Computed values

An H atom (neighbours Ga at 1.60 Å (which has 3 O), Zn at 2.04 Å (3 O); nearest O at 2.65 and 2.77 Å) at an O vacancy holding one H (charge -1; as H on metal; the missing O was bonded to 1 In, 1 Ga and 2 Zn; nearest metals Ga at 1.7 Å, Zn at 2.1 Å, In at 2.5 Å, Zn at 2.9 Å and Zn at 3.5 Å) in amorphous In-Ga-Zn oxide (In:Ga:Zn = 4:2:3) was studied in DFT (r2SCAN) (remark: such values missed their lab check, which had only other elements; a learned potential made the glass; it may ionize in a larger cell; metals trap two of the electrons, and in HSE06 such forms are almost never as stable as charge +1), where its NQCC C_Q for ²H equals 0.066 MHz and its asymmetry η$_{Q}$ of the quadrupole coupling tensor equals 0.19. Within LAK on r2SCAN geometries, an H atom (neighbours Ga at 1.68 Å (which has 4 O), Zn at 1.94 Å (3 O), In at 2.36 Å (5 O); nearest O at 2.75 and 2.79 Å) at an O vacancy holding one H (charge +1; as H on metal; the missing O was bonded to 1 In, 1 Ga and 1 Zn; nearest metals Ga at 1.8 Å, Zn at 1.9 Å, In at 2.2 Å, In at 3.5 Å and Ga at 3.5 Å) in amorphous InGaZnO_x (In/Ga/Zn molar ratio 2/1/2) (remark: such values missed their lab check, which had only other elements; a learned potential made the glass) is found to have a NQCC C_Q for ²H of 0.060 MHz and an asymmetry η$_{Q}$ of the quadrupole coupling tensor of 0.39. An H atom (neighbours In at 1.79 Å (which has 4 O), In at 2.06 Å (5 O); nearest O at 2.49 and 2.63 Å) at interstitial H (charge -1; as H on metal; nearest metals In at 1.8 Å, In at 2.1 Å, Ga at 2.9 Å, In at 3.0 Å and Ga at 3.4 Å) in amorphous In-Ga-Zn oxide (In:Ga:Zn = 2:3:1) was studied in HSE06 on r2SCAN geometries (remark: such values missed their lab check, which had only other elements; a learned potential made the glass; usually not the lowest form at this charge), where its NQCC C_Q for ²H equals 0.065 MHz and its asymmetry η$_{Q}$ of the quadrupole coupling tensor equals 0.11. An H atom (neighbours Ga at 1.69 Å (which has 3 O), Zn at 1.75 Å (3 O); nearest O at 2.77 and 2.88 Å) at an O vacancy holding two H (charge +2; as one H on metal and a hydroxyl; the missing O was bonded to 1 Ga and 2 Zn; nearest metals Ga at 1.8 Å, Zn at 1.9 Å, Zn at 2.9 Å, Ga at 3.3 Å and Zn at 3.4 Å) in amorphous InGaZnO_x (In/Ga/Zn molar ratio 1/1/4) was studied in DFT (r2SCAN) (remark: such values missed their lab check, which had only other elements; a learned potential made the glass), where its NQCC C_Q for ²H equals 0.060 MHz and its asymmetry η$_{Q}$ of the quadrupole coupling tensor equals 0.38. An H atom (of a hydroxyl; nearest O at 0.986 and 1.78 Å; its O has In at 2.08 Å (which has 5 O), In at 2.26 Å (6 O), In at 2.59 Å (5 O)) at interstitial H (charge -1; as a hydroxyl; nearest metals In at 2.6 Å, In at 2.6 Å, In at 2.7 Å, Ga at 2.8 Å and In at 2.8 Å) in amorphous InGaZnO_x (In/Ga/Zn molar ratio 2/2/1) was studied in LAK on r2SCAN geometries (remark: such values missed their lab check, which had only other elements; a learned potential made the glass; it may ionize in a larger cell; metals trap two of the electrons, and in HSE06 such forms are almost never as stable as charge +1), where its NQCC C_Q for ²H equals 0.227 MHz and its asymmetry η$_{Q}$ of the quadrupole coupling tensor equals 0.06. An H atom (neighbours Ga at 1.70 Å (which has 4 O), In at 2.00 Å (4 O); nearest O at 2.57 and 2.75 Å) at an O vacancy holding one H (charge +1; as H on metal; the missing O was bonded to 2 In and 1 Ga; nearest metals Ga at 1.9 Å, In at 2.1 Å, In at 2.7 Å, In at 3.5 Å and In at 3.6 Å) in am-InGaZnO$_{4}$ was studied in DFT (r2SCAN) (remark: such values missed their lab check, which had only other elements; a learned potential made the glass), where its NQCC C_Q for ²H equals 0.043 MHz and its asymmetry η$_{Q}$ of the quadrupole coupling tensor equals 0.69. Within DFT (r2SCAN), an H atom (neighbours In at 1.81 Å (which has 4 O), In at 1.97 Å (4 O); nearest O at 2.69 and 2.74 Å) at an O vacancy holding one H (charge -1; as H on metal; the missing O was bonded to 3 In; nearest metals In at 1.6 Å, In at 2.1 Å, Ga at 3.1 Å, In at 3.5 Å and In at 3.6 Å) in amorphous In-Ga oxide (In:Ga = 1:1) (remark: such values missed their lab check, which had only other elements; a learned potential made the glass; it may ionize in a larger cell; metals trap two of the electrons, and in HSE06 such forms are almost never as stable as charge +1) is found to have a NQCC C_Q for ²H of 0.064 MHz and an asymmetry η$_{Q}$ of the quadrupole coupling tensor of 0.17. An H atom (neighbours Zn at 1.78 Å (which has 4 O), In at 1.93 Å (5 O), Zn at 2.01 Å (4 O); nearest O at 2.31 and 2.56 Å) at interstitial H (charge -1; as H on metal; nearest metals Zn at 1.8 Å, In at 1.9 Å, Zn at 2.0 Å, Zn at 3.0 Å and In at 3.1 Å) in a-InZnO (In:Zn = 1:1) was studied in HSE06 on r2SCAN geometries (remark: such values missed their lab check, which had only other elements; a learned potential made the glass; it may ionize in a larger cell; usually not the lowest form at this charge), where its NQCC C_Q for ²H equals 0.052 MHz and its asymmetry η$_{Q}$ of the quadrupole coupling tensor equals 0.32.